Calculated properties

| formula | system | method | remark | infrared intensity (per cell, field normal to the surface) [km/mol] |
|---|---|---|---|---|
| α-cristobalite SiO2(101) surface with 4.9 single silanol groups per nm² | band of the antisymmetric Ru-C stretch of CH bonded to two C and Ru (mixed with the skeletal bend at CH bonded to two C and Ru; one mode per cell) at the reacting site before the step O-Ru(C5H5)* + H2O + H2O → O-Ru(OH)* + CpH + H2O (earlier: RuCp2 binds at O-H and loses Cp as CpH), 1.6 nm² cell | r2SCAN+rVV10 | not checked against measurements | 0.7 |